r2SCAN+U gives CuMnCl3 [R-3, No. 148] a density of 3.40 g/cm³ and an energy above competing phases of 10 meV/atom.

Experimentally, ZnCO3 (R-3c) has a density of 4.43 g/cm³ (smithsonite, calcite type, specific gravity). r2SCAN+rVV10 gives smithsonite (zinc(II) carbonate) a density of 4.51 g/cm³, an energy above competing phases of -127 meV/atom and a cohesive energy of 5.21 eV/atom.

r²SCAN predicts that MgNi2O3 [Immm, No. 71] has a density of 5.77 g/cm³, an energy above competing phases of 8 meV/atom and a cohesive energy of 5.03 eV/atom.

r²SCAN predicts that manganese monogermanide [P63/mmc, No. 194] has a density of 6.50 g/cm³, an energy above competing phases of 30 meV/atom, a cohesive energy of 3.68 eV/atom and a states at Fermi level of 0.27 per eV per atom.

As measured, Zr2SnC (P63/mmc) has a density of 7.16 g/cm³ (211 MAX phase, theoretical density from lattice parameters). r²SCAN gives zirconium tin carbide MAX phase a density of 7.19 g/cm³, an energy above competing phases of -17 meV/atom, a cohesive energy of 6.44 eV/atom and a states at Fermi level of 0.39 per eV per atom.

r²SCAN predicts that HfTa2B6 [P6/mmm] has a density of 11.95 g/cm³, an energy above competing phases of 35 meV/atom and a states at Fermi level of 0.21 per eV per atom.

Experimentally, MgTi2O4 (spinel, Fd-3m) has a density of 4.05 g/cm³ (pycnometry). r²SCAN predicts that MgTi2O4 [R3m] has a density of 4.01 g/cm³, an energy above competing phases of 20 meV/atom, a cohesive energy of 6.30 eV/atom and a states at Fermi level of 0.33 per eV per atom.

r2SCAN+rVV10 predicts that LaNiSn3 [Cmmm, No. 65] has a density of 7.66 g/cm³, an energy above competing phases of -23 meV/atom, a cohesive energy of 4.49 eV/atom and a states at Fermi level of 0.30 per eV per atom.

GGA-PBEsol gives Ti2NbSi [P42/n, No. 86] a density of 5.60 g/cm³, an energy above competing phases of 38 meV/atom and a states at Fermi level of 0.94 per eV per atom.

r²SCAN predicts that tetragonal tungsten bronze Ba3Ta5O15 has a density of 8.13 g/cm³, an energy above competing phases of -4 meV/atom, a cohesive energy of 7.11 eV/atom and a states at Fermi level of 0.10 per eV per atom.

r2SCAN+rVV10 gives NaAlTe2 [I4/mcm, No. 140] a density of 4.42 g/cm³, an energy above competing phases of -5 meV/atom and a cohesive energy of 3.28 eV/atom.

When Li3P (P63/mmc) is measured, the density is 1.43 g/cm³ (hexagonal). r²SCAN predicts that hexagonal Li3P [P63/mmc] has a density of 1.47 g/cm³, an energy above competing phases of -114 meV/atom and a cohesive energy of 2.83 eV/atom.

r²SCAN predicts that Au3InBi2 [Cmcm, No. 63] has a density of 12.62 g/cm³, an energy above competing phases of -1 meV/atom, a cohesive energy of 2.98 eV/atom and a states at Fermi level of 0.33 per eV per atom.

r²SCAN gives Sr2FeH6 [Fm-3m, No. 225] a density of 3.88 g/cm³, an energy above competing phases of -140 meV/atom and a cohesive energy of 3.05 eV/atom.

r2SCAN+rVV10 predicts that Bi2AsS2 [C2/m, No. 12] has a density of 7.19 g/cm³, an energy above competing phases of 15 meV/atom and a cohesive energy of 3.16 eV/atom.

r2SCAN+rVV10 predicts that CdBe2Se3 [Fdd2, No. 43] has a density of 5.02 g/cm³, an energy above competing phases of 47 meV/atom and a cohesive energy of 3.69 eV/atom.

r²SCAN gives Ti3MoB4 [Pm, No. 6] a density of 5.65 g/cm³ and a states at Fermi level of 0.399 per eV per atom.

r2SCAN+U gives Sr2CuTeO6 [I4/m] a density of 6.11 g/cm³ and an energy above competing phases of -12 meV/atom.

r²SCAN gives CeRh2B2C [I4/mmm, No. 139] a density of 8.39 g/cm³, an energy above competing phases of -44 meV/atom, a cohesive energy of 6.50 eV/atom and a states at Fermi level of 0.33 per eV per atom.

Experiment gives CsCaI3 (Pnma) a density of 4.1 g/cm³ (single crystal). r²SCAN predicts that orthorhombic CsCaI3 [Pnma] has a density of 4.09 g/cm³, an energy above competing phases of -15 meV/atom and a cohesive energy of 3.17 eV/atom.

r²SCAN predicts that NaTlO2 [R-3m, No. 166] has a density of 8.03 g/cm³, an energy above competing phases of -152 meV/atom and a cohesive energy of 3.41 eV/atom.

revTPSS predicts that La2Rh3Ga [R-3m, No. 166] has a density of 9.79 g/cm³ and a states at Fermi level of 0.41 per eV per atom.

r²SCAN gives EuCu2O4 [I41/a, No. 88] a density of 7.20 g/cm³, an energy above competing phases of -67 meV/atom, a cohesive energy of 4.69 eV/atom and a states at Fermi level of 0.50 per eV per atom.

r²SCAN predicts that Ti5As3 [P63/mcm, No. 193] has a density of 6.07 g/cm³, an energy above competing phases of 38 meV/atom, a cohesive energy of 4.97 eV/atom and a states at Fermi level of 0.66 per eV per atom.

r²SCAN predicts that TbRh2Ge2 [I4/mmm, No. 139] has a density of 9.73 g/cm³, an energy above competing phases of -42 meV/atom and a states at Fermi level of 0.49 per eV per atom.

r²SCAN predicts that Zr3RhO [Cmcm, No. 63] has a density of 7.76 g/cm³, a cohesive energy of 6.62 eV/atom and a states at Fermi level of 0.464 per eV per atom.

r²SCAN gives TaNbO4 [C2/m] a density of 6.90 g/cm³, an energy above competing phases of 58 meV/atom and a cohesive energy of 7.11 eV/atom.

In the lab, CaTe (Fm-3m) shows a density of 4.33 g/cm³ (B1) and a cohesive energy of 662 kJ/mol (heats of formation). r²SCAN gives rock-salt CaTe [Fm-3m] a density of 4.29 g/cm³, an energy above competing phases of -1006 meV/atom and a cohesive energy of 4.10 eV/atom.

r²SCAN gives CrNiAs2 [Pnnm] a density of 6.98 g/cm³, an energy above competing phases of 57 meV/atom, a cohesive energy of 3.77 eV/atom and a states at Fermi level of 0.47 per eV per atom.

r2SCAN+U predicts that Cu2Mg(PO4)2 [P-1, No. 2] has a density of 4.06 g/cm³ and an energy above competing phases of 33 meV/atom.

r²SCAN predicts that ZrTi2O [Cmmm, No. 65] has a density of 5.69 g/cm³, an energy above competing phases of -29 meV/atom, a cohesive energy of 6.03 eV/atom and a states at Fermi level of 0.57 per eV per atom.

r²SCAN gives Mn2NbS6 [C2/m, No. 12] a density of 3.67 g/cm³, an energy above competing phases of 53 meV/atom, a cohesive energy of 4.28 eV/atom and a states at Fermi level of 0.31 per eV per atom.